Formula & Symmetry & Case & Method & Remark & Result & experiment \\
\hline
tetragonal NdZnAsO & P4/nmm, no. 129 & - & DFT-HSE06 & 4f moments left out & net moment 0.00 μB/atom & - \\
tetragonal AgHg$_{2}$GaSe$_{4}$ & I$\bar{4}$2m, no. 121 & (001) facet & DFT-r2SCAN & - & adsorption energy of whole CH4 in r2SCAN -0.08 eV & - \\
orthorhombic WRu$_{3}$In$_{2}$ & Cmmm, no. 65 & (010) facet & RPBE & - & adsorption energy of H by RPBE -0.16 eV; adsorption energy of CO by RPBE -1.552 eV; adsorption energy of H less that of CO by RPBE 1.40 eV & - \\
orthorhombic Sb$_{3}$AsS$_{6}$ & Pmc2$_{1}$, no. 26 & - & DFT-HSE06 & - & computed least direct gap 1.47 eV & - \\
V32N3 & P2/m & - & DFT-r2SCAN & - & density 6.30 g/cm³; energy above competing phases 6 meV/atom; cohesive energy 4.97 eV/atom; states at Fermi level 1.09 per eV per atom & V16N1.5 (alloy, tetragonal, P42/mnm): density = 6 g/cm³ (X-ray density, X-ray diffraction) \\
Ti4CN3 & R-3m & (01-18) surface & RPBE & - & adsorption energy of N by RPBE 0.19 eV & - \\
monoclinic tetraphosphorus pentasulfide & P2$_{1}$/m, no. 11 & (021) facet & r²SCAN+rVV10 & - & surface energy 0.17 J/m2 & - \\
cubic Mn$_{3}$Co$_{4}$Ga & Im$\bar{3}$m, no. 229 & - & DFT-r2SCAN & - & energy of formation -0.15 eV/atom & - \\
ErPt5 & P6/mmm & (30-31) surface & DFT-r2SCAN & - & work function 4.64 eV & - \\
TlSbO3 & R-3 & - & DFT-HSE06 & - & computed least direct gap 3.53 eV & - \\
orthorhombic CoNiAs & Amm2, no. 38 & - & DFT-r2SCAN & - & shear modulus 52 GPa; Young's modulus 141 GPa & - \\
tetragonal PbMgGa$_{2}$N$_{4}$ & I$\bar{4}$2m, no. 121 & - & DFT-r2SCAN & - & density 6.76 g/cm³; energy above competing phases 232 meV/atom; cohesive energy 3.95 eV/atom & - \\
cubic Zr$_{7}$TaPd$_{16}$Ga$_{8}$ & Fm$\bar{3}$m, no. 225 & - & DFT-r2SCAN & - & volume 16.4 Å³/atom & - \\
AgZn3GaS5 & P1 & - & a learned potential, on slabs that it relaxed and DFT didn't & - & mean surface energy of the equilibrium shape, from slabs that a learned potential relaxed and DFT didn't 0.66 J/m²; share of the equilibrium shape on its main form of face, from slabs that a learned potential relaxed and DFT didn't 21 %; flatness of the equilibrium shape, from slabs that a learned potential relaxed and DFT didn't 1.19; elongation of the equilibrium shape, from slabs that a learned potential relaxed and DFT didn't 1.31; sphericity of the equilibrium shape, from slabs that a learned potential relaxed and DFT didn't 0.91 & - \\
Sr4BiV6MoO22 & P1 & pair: Mo V & a learned potential & - & cost of the cheapest exchange of two atoms by a learned potential, in cells that it relaxed and DFT didn't -0.27 eV; height of the lowest other order in the smallest cells, or in any if it lies clearly below the crystal, by a learned potential, in cells that it relaxed and DFT didn't -11 meV per atom & - \\
Mo2NiP & P21/m & - & DFT-r2SCAN & - & volume 13.2 Å³/atom & - \\
tetragonal NaPtCu & P4/nmm, no. 129 & - & r²SCAN+rVV10 & - & net moment 0.00 μB/atom & - \\
Chevrel Mo$_{3}$Se$_{4}$ & - & - & r²SCAN+rVV10 & - & shear modulus 21 GPa; Young's modulus 54 GPa & - \\
Nd5Ge3O & P63/mcm & - & DFT-r2SCAN & 4f levels left out & computed band gap 0.00 eV & - \\
hexagonal InAlO$_{3}$ & P6$_{3}$/mmc, no. 194 & - & derived from a search for surface states (r²SCAN) & - & share of the crystal's semilocal gap that the face keeps 61 % & - \\
orthorhombic ZnHfN$_{2}$ & Pna2$_{1}$, no. 33 & (110) facet & r²SCAN+rVV10 & - & ionization energy 4.62 eV & - \\
PbSn3Te4 & R3m & no spin & HSEsol & - & volume 31.9 Å³/atom & - \\
tetragonal Hf$_{5}$Hg$_{3}$ & P4/mmm, no. 123 & - & DFT-r2SCAN & - & shear modulus 45 GPa; Young's modulus 119 GPa & - \\
rhombohedral Cr$_{2}$Rh$_{2}$C & R$\bar{3}$m, no. 166 & - & DFT-r2SCAN & - & net moment 0.00 μB/atom & - \\
tetragonal CuHg$_{2}$AlSe$_{4}$ & I$\bar{4}$, no. 82 & Ag interstitial defect & a hydrogen-like model (on r²SCAN's band mass) & a hydrogen-like estimate & defect's donor level, below the conduction-band bottom 0.00 eV; defect's deepest level, from the nearer band edge 0.00 eV & - \\
NaIn2AsSe2 & I-4m2 & - & r²SCAN+rVV10 & - & energy of formation -0.75 eV/atom & - \\
Sr4Fe3O10 & I4/mmm & - & r²SCAN+U & the magnetic order is undecided & largest atomic moment 3.56 μB; magnetisation 0.68 T; size of the spin polarisation at Fermi level 100 %; lead of parallel spins over the best other order 1 meV per magnetic atom & - \\
CaPd4Ga6 & P-6m2 & (11-20) surface & DFT-r2SCAN & - & surface energy 1.02 J/m2 & - \\
orthorhombic Zr$_{3}$InN & Cmcm, no. 63 & (010) facet & DFT (LDA) & - & work function 4.14 eV & - \\
triclinic Cu$_{8}$Ga$_{7}$WO$_{16}$ & P1, no. 1 & - & DFT-r2SCAN & - & volume 11.7 Å³/atom & - \\
rhombohedral perovskite lanthanum aluminum oxide & - & - & the study of doping limits (r²SCAN, against HSE06's band edges) & - & p-type doping limit above the valence-band top 0.91 eV; n-type doping limit below the conduction-band bottom 0.11 eV & - \\
tetragonal copper indium ditelluride & I$\bar{4}$2d, no. 122 & Sn-for-Cu substitution & the study of a defect (r²SCAN, against HSE06's band edges) & - & defect's formation energy in mid-gap, under the growth that favours it 1.39 eV & - \\